First-principles data

non-crystalline In–Ga–Zn oxide with [In]:[Ga]:[Zn] = 1:3:6, Zn atom (bonded to 4 O at 1.95 to 2.01 Å), melt-quench model no. 2, without defects by LAK on r2SCAN geometries (remark: such values missed their lab check; a learned potential made the glass) => ⁶⁷Zn C_Q 19.7 MHz
non-crystalline In–Ga–Zn oxide with [In]:[Ga]:[Zn] = 1:1:4, Zn atom (bonded to 4 O; 3.24 Å from the defect) at an O vacancy holding one H (charge +1; as H on metal; the missing O was bonded to 1 Ga and 2 Zn; nearest metals Ga at 1.7 Å, Zn at 1.9 Å, Zn at 2.9 Å, Ga at 3.4 Å and Zn at 3.4 Å) by HSE06 on r2SCAN geometries (remark: such values missed their lab check; a learned potential made the glass) => ⁶⁷Zn C_Q 15.0 MHz
a-InGaZnO4, Zn atom (bonded to 5 O; 3.62 Å from the defect) at an O vacancy (charge +2; the missing O was bonded to 3 In and 1 Ga; nearest metals In at 2.2 Å, Ga at 2.4 Å, In at 2.4 Å, In at 2.6 Å and Ga at 3.4 Å) by LAK on r2SCAN geometries (remark: such values missed their lab check; a learned potential made the glass) => ⁶⁷Zn C_Q 38.8 MHz
amorphous oxide of In and Zn in the atomic ratio 1:3, Zn atom (bonded to 4 O; 3.99 Å from the defect) at an O vacancy holding two H (charge 0; as two H on metals; the missing O was bonded to 3 In and 1 Zn; nearest metals In at 2.1 Å, Zn at 2.1 Å, In at 2.2 Å, In at 2.6 Å and Zn at 2.9 Å) by HSE06 on r2SCAN geometries (remark: such values missed their lab check; a learned potential made the glass) => ⁶⁷Zn C_Q -11.8 MHz
non-crystalline In–Ga–Zn oxide with [In]:[Ga]:[Zn] = 2:1:1, Zn atom (neighbours O at 1.95, 2.03 and 2.05 Å; H at 1.65 Å; nearest metal Zn at 2.97 Å; 1.65 Å from the defect) at an O vacancy holding one H (charge +1; as H on metal; the missing O was bonded to 1 In, 1 Ga and 1 Zn; nearest metals Zn at 1.7 Å, In at 2.1 Å, Ga at 2.5 Å, Ga at 3.0 Å and Zn at 3.6 Å) by LAK on r2SCAN geometries (remark: such values missed their lab check; a learned potential made the glass; includes a lasting rearrangement of the glass) => ⁶⁷Zn C_Q 20.3 MHz, EFG asymmetry parameter η 0.25
amorphous oxide of Ga and Zn in the atomic ratio 1:2, Zn atom (bonded to 4 O; 2.97 Å from the defect) at an O vacancy (charge +2; the missing O was bonded to 4 Zn; nearest metals Zn at 2.2 Å, Zn at 2.6 Å, Zn at 3.0 Å, Ga at 3.1 Å and Zn at 3.2 Å) by HSE06 on r2SCAN geometries (remark: such values missed their lab check; a learned potential made the glass) => ⁶⁷Zn C_Q 38.7 MHz
non-crystalline In–Ga–Zn oxide with [In]:[Ga]:[Zn] = 1:1:2, Zn atom (bonded to 5 O at 1.94 to 2.18 Å), melt-quench model no. 4, without defects by r2SCAN with semicore states (remark: such values missed their lab check; a learned potential made the glass) => ⁶⁷Zn C_Q -12.7 MHz
amorphous oxide of Ga and Zn in the atomic ratio 1:5, Zn atom (bonded to 4 O; 3.76 Å from the defect) at an O vacancy holding one H (charge +1; as H on metal; the missing O was bonded to 4 Zn; nearest metals Zn at 1.8 Å, Zn at 1.9 Å, Zn at 1.9 Å, Zn at 2.7 Å and Ga at 3.8 Å) by HSE06 on r2SCAN geometries (remark: such values missed their lab check; a learned potential made the glass; the sign means little, as η is near 1) => ⁶⁷Zn C_Q -25.7 MHz
non-crystalline In–Ga–Zn oxide with [In]:[Ga]:[Zn] = 4:1:1, Zn atom (bonded to 4 O; 3.36 Å from the defect) at interstitial H (charge -1; as H on metal; nearest metals In at 1.9 Å, In at 2.1 Å, In at 2.9 Å, In at 3.0 Å and Zn at 3.4 Å) by r2SCAN (remark: such values missed their lab check; a learned potential made the glass; usually not the lowest form at this charge) => ⁶⁷Zn C_Q 32.1 MHz, EFG asymmetry parameter η 0.64
non-crystalline In–Ga–Zn oxide with [In]:[Ga]:[Zn] = 1:3:2, Zn atom (bonded to 4 O at 1.86 to 2.15 Å), melt-quench model no. 1, without defects by r2SCAN (remark: such values missed their lab check; a learned potential made the glass; the sign means little, as η is near 1) => ⁶⁷Zn C_Q 24.6 MHz, EFG asymmetry parameter η 0.99
non-crystalline In–Ga–Zn oxide with [In]:[Ga]:[Zn] = 5:1:6, Zn atom (neighbours O at 1.98, 2.07, 2.08 and 2.15 Å; H at 1.75 Å; nearest metal In at 2.97 Å; 1.75 Å from the defect) at an O vacancy holding two H (charge 0; as two H on metals; the missing O was bonded to 2 In and 1 Ga; nearest metals Ga at 1.8 Å, In at 2.1 Å, Zn at 3.0 Å, In at 3.2 Å and Zn at 3.4 Å) by HSE06 on r2SCAN geometries (remark: such values missed their lab check; a learned potential made the glass; includes a lasting rearrangement of the glass) => ⁶⁷Zn C_Q -5.6 MHz, EFG asymmetry parameter η 0.72
amorphous In-Ga-Zn oxide (In:Ga:Zn = 3:1:1), Zn atom (bonded to 4 O; 3.71 Å from the defect) at an O vacancy holding one H (charge -1; as H on metal; the missing O was bonded to 3 In and 1 Ga; nearest metals Ga at 1.7 Å, In at 2.4 Å, In at 2.6 Å, In at 2.9 Å and In at 3.4 Å) by LAK on r2SCAN geometries (remark: such values missed their lab check; a learned potential made the glass; it may ionize in a larger cell; metals trap two of the electrons, and in HSE06 such forms are almost never as stable as charge +1; includes a lasting rearrangement of the glass) => ⁶⁷Zn C_Q -26.9 MHz
amorphous In-Zn oxide (In:Zn = 1:5), Zn atom (bonded to 3 O; to 4 O without the defect; 2.83 Å from the defect) at an O vacancy holding two H (charge +2; as one H on metal and a hydroxyl; the missing O was bonded to 1 In and 3 Zn; nearest metals Zn at 1.9 Å, Zn at 2.2 Å, In at 2.3 Å, Zn at 2.8 Å and Zn at 3.1 Å) by LAK on r2SCAN geometries (remark: such values missed their lab check; a learned potential made the glass) => ⁶⁷Zn C_Q 46.8 MHz
non-crystalline In–Ga–Zn oxide with [In]:[Ga]:[Zn] = 4:2:3, Zn atom (bonded to 4 O at 1.90 to 2.09 Å), melt-quench model no. 3, without defects by HSE06 on r2SCAN geometries (remark: such values missed their lab check; a learned potential made the glass) => ⁶⁷Zn C_Q 20.2 MHz
non-crystalline In–Ga–Zn oxide with [In]:[Ga]:[Zn] = 3:1:2, Zn atom (neighbours O at 1.94, 2.04, 2.16 and 2.21 Å; H at 1.66 Å; nearest metal Zn at 2.90 Å; 1.66 Å from the defect) at interstitial H (charge -1; as H on metal; nearest metals Zn at 1.7 Å, In at 2.0 Å, Ga at 2.9 Å, Zn at 2.9 Å and Zn at 3.2 Å) by HSE06 on r2SCAN geometries (remark: such values missed their lab check; a learned potential made the glass; usually not the lowest form at this charge) => ⁶⁷Zn C_Q -25.3 MHz, EFG asymmetry parameter η 0.31
non-crystalline In–Ga–Zn oxide with [In]:[Ga]:[Zn] = 1:2:1, Zn atom (with a share of the trapped electrons; neighbours O at 2.00, 2.02 and 2.14 Å; nearest metal Ga at 2.45 Å; 2.73 Å from the defect) at interstitial H (charge -1; as a hydroxyl; nearest metals Ga at 2.5 Å, Ga at 2.6 Å, Ga at 2.6 Å, Ga at 2.6 Å and In at 2.6 Å) by LAK on r2SCAN geometries (remark: such values missed their lab check; a learned potential made the glass; metals trap two of the electrons, and in HSE06 such forms are almost never as stable as charge +1) => ⁶⁷Zn C_Q -26.7 MHz, EFG asymmetry parameter η 0.81
amorphous In-Ga-Zn oxide (In:Ga:Zn = 2:1:3), Zn atom (neighbours O at 1.89, 1.90, 2.02 and 2.02 Å; nearest metal Ga at 2.88 Å; 2.48 Å from the defect) at interstitial H (charge +1; as a hydroxyl; nearest metals Zn at 2.5 Å, Zn at 2.5 Å, In at 2.7 Å, Zn at 2.7 Å and In at 3.0 Å) by LAK on r2SCAN geometries (remark: such values missed their lab check; a learned potential made the glass) => ⁶⁷Zn C_Q -24.1 MHz, EFG asymmetry parameter η 0.29
amorphous oxide of Ga and Zn in the atomic ratio 2:1, Zn atom (bonded to 4 O at 1.81 to 2.16 Å), melt-quench model no. 2, without defects by HSE06 on r2SCAN geometries (remark: such values missed their lab check; a learned potential made the glass) => ⁶⁷Zn C_Q -44.7 MHz